compound	space group	case	method	remark	result
tetragonal Al3Co4Ta	#139	zinc dopant on an aluminum site (site 2 of 2), 1/12 substitution	PBEsol+DMFT	-	largest long-lived d-shell local moment in the paramagnetic state 0.342 μ_B; maximum equal-time d-shell moment 1.394 μ_B
Mn5Si3-type V5Si3	-	niobium dopant on a vanadium site (15-fold site), 1/20 substitution	PBEsol+DMFT	-	largest long-lived d-shell local moment in the paramagnetic state 0.412 μ_B; maximum equal-time d-shell moment 1.951 μ_B
tetragonal RhTa4	#87	-	PBEsol+DMFT	-	largest long-lived d-shell local moment in the paramagnetic state 0.030 μ_B; maximum equal-time d-shell moment 1.272 μ_B; mass enhancement m*/m 1.018
tetragonal NiCs2Cl5	#107	neutral chlorine-site vacancy (site 2 of 2), 32 atoms per supercell	PBEsol+DMFT	-	largest long-lived d-shell local moment in the paramagnetic state 1.904 μ_B; maximum equal-time d-shell moment 1.931 μ_B
orthorhombic OsMn4Ge	#65	-	PBEsol+DMFT	-	largest long-lived d-shell local moment in the paramagnetic state 3.197 μ_B; maximum equal-time d-shell moment 3.449 μ_B
MnSn2	I4/mcm	-	PBEsol+DMFT	-	largest long-lived d-shell local moment in the paramagnetic state 2.845 μ_B; maximum equal-time d-shell moment 3.183 μ_B
tetragonal AlPtRhHf	#119	silicon dopant on an aluminum site, 1/8 substitution	PBEsol+DMFT	-	largest long-lived d-shell local moment in the paramagnetic state 0.068 μ_B; maximum equal-time d-shell moment 1.192 μ_B
orthorhombic Ni4Pt8VTa3	#23	-	PBEsol+DMFT	-	largest long-lived d-shell local moment in the paramagnetic state 0.660 μ_B; maximum equal-time d-shell moment 2.010 μ_B; mass enhancement m*/m 1.334
Fe3Pt2Pd	P2/m	-	PBEsol+DMFT	-	largest long-lived d-shell local moment in the paramagnetic state 2.649 μ_B; maximum equal-time d-shell moment 2.850 μ_B
tetragonal Mn2BaPAs (100)	#107	thickness t = 3.8 Å	PBEsol+DMFT	-	largest long-lived d-shell local moment in the paramagnetic state 3.459 μ_B; maximum equal-time d-shell moment 3.623 μ_B
rhombohedral CrCsSe2	#166	-	PBEsol+DMFT	-	largest long-lived d-shell local moment in the paramagnetic state 3.286 μ_B; maximum equal-time d-shell moment 3.477 μ_B
tetragonal Fe2RuZr3	#123	neutral ruthenium-site vacancy, 24 atoms per supercell	PBEsol+DMFT	-	largest long-lived d-shell local moment in the paramagnetic state 0.405 μ_B; maximum equal-time d-shell moment 1.732 μ_B
Nb2WSi2	P4/mbm	-	PBEsol+DMFT	-	largest long-lived d-shell local moment in the paramagnetic state 0.076 μ_B; maximum equal-time d-shell moment 1.706 μ_B; mass enhancement m*/m 1.054
rhombohedral AlFeRu2	#166	-	PBEsol+DMFT	-	largest long-lived d-shell local moment in the paramagnetic state 2.515 μ_B; maximum equal-time d-shell moment 2.770 μ_B
monoclinic CrSc2F8 (110)	#12	thickness t = 15.3 Å	PBEsol+DMFT	-	largest long-lived d-shell local moment in the paramagnetic state 3.935 μ_B; maximum equal-time d-shell moment 3.961 μ_B
cubic AlFeMnNb	#216	tantalum dopant on a niobium site, 1/8 substitution	PBEsol+DMFT	-	largest long-lived d-shell local moment in the paramagnetic state 1.380 μ_B; maximum equal-time d-shell moment 2.324 μ_B
AgAlTe2	I-42d	Ti substituting for Al, 25% Ti	PBEsol+DMFT	-	largest long-lived d-shell local moment in the paramagnetic state 1.087 μ_B; maximum equal-time d-shell moment 1.668 μ_B
cubic Al2FeRu (110)	#225	thickness t = 4.1 Å	PBEsol+DMFT	-	largest long-lived d-shell local moment in the paramagnetic state 2.246 μ_B; maximum equal-time d-shell moment 2.520 μ_B
orthorhombic AlRu2La2	#71	-	PBEsol+DMFT	-	largest long-lived d-shell local moment in the paramagnetic state 0.072 μ_B; maximum equal-time d-shell moment 1.477 μ_B; mass enhancement m*/m 1.098
tetragonal AlAg2Ti (110)	#123	thickness t = 6.3 Å	PBEsol+DMFT	-	largest long-lived d-shell local moment in the paramagnetic state 0.952 μ_B; maximum equal-time d-shell moment 1.887 μ_B; mass enhancement m*/m 1.653
trigonal Ga2Mn2S5	#164	-	PBEsol+DMFT	not the ground state	largest long-lived d-shell local moment in the paramagnetic state 4.758 μ_B; maximum equal-time d-shell moment 4.784 μ_B
LaCuO3	R-3c	Er substituting for La, 1 in 8	PBEsol+DMFT	-	largest long-lived d-shell local moment in the paramagnetic state 0.111 μ_B; maximum equal-time d-shell moment 0.941 μ_B
orthorhombic CoHfSr4O8	#65	neutral oxygen-site vacancy (next to 1 Hf), 28 atoms per supercell	PBEsol+DMFT	-	largest long-lived d-shell local moment in the paramagnetic state 3.697 μ_B; maximum equal-time d-shell moment 3.733 μ_B
Fe3Si	Fm-3m	As substituting for Fe (next to 4 Fe and 4 Si), 1 in 24	PBEsol+DMFT	-	largest long-lived d-shell local moment in the paramagnetic state 2.363 μ_B; maximum equal-time d-shell moment 2.622 μ_B